Q: What does r2SCAN give for argon at the coincidence-lattice interface between the (110) face of Mo and the (001) face of TiN (interfacial solute density of one atom per 0.84 nm², 12:10 surface cells in coincidence at 26.2°, TiN side strained by -1.9% and -4.1%) (remark: this method missed its lab check; an idealized interface, with no sites tried inside the TiN; the fracture surfaces are metastable)?
A: The ΔW_sep per solute atom (Rice-Wang), solute on the TiN fracture surface, negative for embrittlement is -5.07 eV and the areal change in work of separation caused by the solute (negative if embrittling), solute on the TiN fracture surface is -0.96 J m⁻².

Task: estimate the r2SCAN result for a freestanding 0.89-nm-thick (001)-oriented thin film of AlCu3 (Pmmn) (with the a axis shorter than b, 8 atomic layers, both faces Al/Cu-terminated and cut 0.77 Å above the next Cu layer, 300 K, current along [100], by projection on atomic spheres).
Answer: layer-resolved ballistic conductance fraction (layer 1 from the top, mixed Al–Cu plane) 10.0 %, layer-resolved ballistic conductance fraction (layer 2 from the top, Cu plane) 15.9 %, layer-resolved ballistic conductance fraction (layer 3 from the top, Cu plane) 14.2 % and layer-resolved ballistic conductance fraction (layer 4 from the top, mixed Al–Cu plane) 9.8 %

Q: What does r2SCAN+rVV10 give for the reaction ZnEt* → Zn* + Et* (further dissociation; following ZnEt2 → ZnEt* + Et*; the grafted Zn is bonded to one Ge of the surface) on bare Ge(100), with buckled dimers (p(2×2)) (1.28 nm² cell)?
A: The transition-state interatomic distance of the C–Ge bond made in the reaction is 2.31 Å, the transition-state interatomic distance of the Zn–Ge bond made in the reaction is 5.33 Å, the d(Zn–C) at the TS (bond cleaved) is 2.15 Å and the lower bound on the size of the imaginary frequency along the reaction coordinate at the TS is 88 cm⁻¹.

Q: What does r2SCAN give for the (N_i–Zr_Al) defect complex in 2H-aluminium nitride (charge -2, atom: Al with 5 N at 1.94 to 2.01 Å, 1.9 Å from the defect)?
A: The net Bader charge on Al in the ground state is 2.42 e and the change in Al Bader charge relative to the perfect crystal is 0.02 e.

Q: What does LDA give for polar orthorhombic (Pca21) HfO2 with Pr on 18.8% of the cation sites and compensating vacancies on 4.69% of the O sites (stress-free, one quasi-random Hf26Pr6O61 cell, single domain, axis 1 the long one and 3 along the polarization as counted from fluorite) (remark: not checked against measurements; the polar phase is strongly distorted)?
A: The C11 is 368 GPa, the C22 is 369 GPa, the C33 is 364 GPa, the C23 is 143 GPa, the C13 is 131 GPa and the C12 is 146 GPa.

Q: What does r2SCAN give for a Ga atom (bonded to 5 O at 1.84 to 2.06 Å) in amorphous oxide of Ga and Zn in the atomic ratio 5:1 (pristine structure from quench run 4) (remark: such values missed their lab check; a learned potential made the glass)?
A: The ⁷¹Ga C_Q is -11.4 MHz and the quadrupole asymmetry parameter η is 0.64.

Task: estimate the rev-vdW-DF2 result for an ordered monolayer of the thiol C18H38S (R-SH → RS* + ½ H2, R = octadecyl) on clean β-Mo2N-structure W2N(001), tetragonal phase (surface density 5.46 molecules per nm², 1 in each cell) (remark: this kind of calculation missed its lab check).
Answer: z_max(molecules) − z_max(uncoated surface), excluding H atoms 23.0 Å

Q: What does HSE06 give for substitutional titanium (Ti_In) near the interface in an amorphous HfO2-on-In2O3 stack, both layers amorphous (3.0 Å deep in a-In2O3, measured from interface 1) (remark: one site in one model; a metastable level; the glass itself may hold the carrier)?
A: The (+2/+1) charge transition level above the VBM of amorphous In2O3 is 0.92 eV.

Task: estimate the HSE06 result for carbon substituting for oxygen together with added hydrogen near the amorphous SiO2/amorphous InGaZnO4 interface (1.2 Å deep in a-SiO2, measured from interface 1) (remark: one site in one model; its depth differs with its charge; this method missed its lab check).
Answer: C-13 Fermi contact hyperfine constant A_iso of the most spin-polarized atom, charge state +2 74.5 MHz

Q: What does HSE06 on r2SCAN geometries give for a Ga atom (bonded to 5 O at 1.91 to 1.97 Å) in amorphous oxide of Ga and Zn in the atomic ratio 2:1 (pristine structure from quench run 4) (remark: such values missed their lab check; a learned potential made the glass; the sign means little, as η is near 1)?
A: The ⁷¹Ga C_Q is -13.0 MHz.

Task: estimate the r2SCAN on r2SCAN+rVV10 geometries result for a surface O atom (bonded to H and Si, and to Fe of the adsorbate; 0.1 Å above the adsorbate-free surface's top heavy atom) beside the adsorbed product of the step O-Fe(C5H5)* + H2S → O-Fe(SH)* + CpH (earlier: FeCp2 binds at O-H and loses Cp as CpH) on hydroxylated α-cristobalite SiO2(101) (single silanols, 4.9 OH/nm²) (coverage 0.61 × 10¹⁴ cm⁻²) (remark: the product may have lower forms).
Answer: net Bader charge of the oxygen atom in the ground state -1.46 e and Bader charge on O in the core-hole state, including the charge of the hole -0.87 e

Q: What does r2SCAN+rVV10 give for a surface Pt atom (bonded to 9 Pt, and to Si of the adsorbate; 0.1 Å above the adsorbate-free surface's top heavy atom; one of 2 alike) beside reacted SiH3(NiPr2) (split into C6H14NSi (on Pt) and 3 × H (on Pt)) on clean (111) surface of platinum (coverage 0.94 × 10¹⁴ cm⁻²) (remark: other products may be lower)?
A: The min. Pt-Pt bond distance is 2.72 Å, the Pt-Pt bond length (max) is 2.96 Å and the Pt–Si(ads) bond length is 2.28 Å.

Task: estimate the ωB97M-V/SMD//B3LYP-D4 result for the aqueous cleavage of the Si-N bond of Si(NH2)3-NHSi(OH)3 (a cluster model of silicon nitride) by HF with H3O⁺ (3 further explicit waters, etchant at 1 mol/L, its parts already together, associative path) (remark: this method missed its lab check).
Answer: ΔG(separated reactants → product complex) at 25 °C -199.5 kJ/mol

Q: What does r2SCAN give for a Ga atom (bonded to 4 O at 1.79 to 1.93 Å) in amorphous oxide with a metal composition of In:Ga:Zn = 3:2:1 (pristine structure from quench run 6) (remark: such values missed their lab check; a learned potential made the glass)?
A: The ⁷¹Ga C_Q is 20.8 MHz and the quadrupole asymmetry parameter η is 0.54.

Task: estimate the r2SCAN result for I-doped wurtzite CdS (P6₃mc) with 6.25% of the S sites replaced by I (1.2×10²¹ cm⁻³) (neutral dopant in a periodic supercell, lattice parameters fixed at undoped r2SCAN+rVV10 values, 3m site symmetry) (remark: not checked against measurements).
Answer: ⟨dNN⟩ around I 2.930 Å, minimum nearest-neighbour distance of I 2.909 Å, max. I NN distance 2.992 Å, displacement of the I atom from its ideal lattice site 0.09 Å and average nearest-neighbor distance of the replaced atom in the undoped crystal 2.534 Å

Task: estimate the r2SCAN on r2SCAN+rVV10 geometries result for a surface Ge atom (bonded to 2 Si and Ge, and to Si of the adsorbate; 1.9 Å below the adsorbate-free surface's top heavy atom) beside reacted Si2H6 (split into ClH3Si (with Cl from the slab, with no bond to the surface) and SiH3 (on Ge)) on Cl-terminated Si0.5Ge0.5(100)-(2×1) (one Cl per dimer atom) (coverage 0.82 × 10¹⁴ cm⁻²) (remark: one random arrangement of the alloy; other products may be lower).
Answer: net Bader charge of the germanium atom in the ground state -0.33 e and Bader charge on Ge in the core-hole state, including the charge of the hole -0.94 e

Q: What does HSE06 give for N-decorated O vacancy near the interface of amorphous HfO2 on amorphous SiO2 (2.0 Å deep in a-HfO2, measured from interface 1) (remark: one site in one model)?
A: The total spin magnetization in charge state +2 is 1 μB, the shortest bond length of the N atom, to O, charge state +2 is 1.378 Å, the IAO charge on the nitrogen atom (q = +2) is -0.34 e and the largest atomic Hirshfeld spin population, on N, charge state +2 is 0.65 μB.

Q: What does LDA give for monoclinic (P21/c) HfO2 with K on 6.25% of the cation sites and compensating vacancies on 4.69% of the O sites (stress-free, one quasi-random Hf30K2O61 cell) (remark: not checked against measurements)?
A: The pseudocubic lattice parameter, shortest axis is 5.048 Å, the middle pseudocubic lattice parameter is 5.158 Å and the longest edge of the pseudocubic cell is 5.241 Å.

Q: What does RPBE//rev-vdW-DF2 give for the reaction Ti(CH3)2Cp2* + H* → Ti(CH3)2(Cp)* + CpH* on Si/Ti-terminated Ti5Si3(0001) (remark: this method puts whole depositions too far uphill; the program warned about an electronic state)?
A: The reaction energy E_rxn, non-interacting separate adsorbates is -0.08 eV.

Task: estimate the ωB97M-V/SMD//B3LYP-D4 result for the first transition state for breaking the Si-O bond of Si(CH3)F2-OSiH3 (SiCOH low-k cluster model) with HF2⁻ in aqueous solution (3 further explicit waters, etchant at 1 mol/L, associative path; at this point: Si-F forms).
Answer: Si–O(leaving group) Wiberg bond index 0.73, intrinsic atomic orbital (IAO) charge on the Si center 1.91 e, q_IAO(leaving O) -1.00 e and Wiberg bond index of the forming Si–F bond 0.17

Q: What does optB88-vdW//rev-vdW-DF2 give for the reaction Co(CH3C(O)CHC(CH2)O)(acac)2* → Co(acac)2* + CH3C(O)CHC(CH2)O* on Co(0001) (acac: acetylacetonate) (remark: this method puts whole depositions too far uphill)?
A: The reaction energy E_rxn, non-interacting separate adsorbates is -0.22 eV.

Task: estimate the harmonic transition-state theory on rev-vdW-DF2 result for the reaction Ni(acac)2* → Ni(acac)* + acac* on Al/Ni-terminated NiAl(110) precovered with 4.9 C2H5 per nm² (1.64 nm² cell, acac: acetylacetonate) (remark: this method missed its lab check on clean surfaces' barriers; the layer rearranges into a higher form than its reference, and a lower one may exist; getting through the layer probably has a higher barrier; DFT didn't follow the whole path; may be too fast, as any rise to the separated fragments isn't counted).
Answer: log10 k_fwd (s⁻¹) at 200 °C 8.3, log10 k_fwd (s⁻¹) at 300 °C 8.9, log10 k_fwd (s⁻¹) at 400 °C 9.4 and log10(reaction probability per collision from the gas) at 300 °C, site blocking by the layer ignored -3.0

Task: estimate the r2SCAN result for a Zn atom (neighbours O at 1.97, 1.98 and 1.99 Å; H at 1.63 Å; nearest metal Zn at 2.85 Å; 1.63 Å from the defect) at an O vacancy holding one H (charge -1; as H on metal; the missing O was bonded to 5 Zn; nearest metals Zn at 1.8 Å, Zn at 1.9 Å, Zn at 2.1 Å, Zn at 2.2 Å and Zn at 2.3 Å) in amorphous oxide of In and Zn in the atomic ratio 1:2 (remark: not checked against measurements; a learned potential made the glass; it may ionize in a larger cell; metals trap two of the electrons, and in HSE06 such forms are almost never as stable as charge +1; without the cell's charged background, about 0.2 eV higher per unit of positive charge; with the core hole its sign may differ).
Answer: initial-state ΔBE(Zn 1s) vs. the Zn mean in the defect-free film 0.55 eV and Zn 1s BE shift (initial state only, same atom, defective minus pristine) 0.21 eV

Q: What does rev-vdW-DF2 give for an ordered monolayer of the carboxylic acid C12H25NO2 (R-COOH → RCOO* + ½ H2, R = 11-aminoundecyl) on bare Cu(100) (3.94 molecules per nm², 1 per cell) (remark: this kind of calculation missed its lab check)?
A: The z_max(molecules) − z_max(uncoated surface), excluding H atoms is 12.5 Å.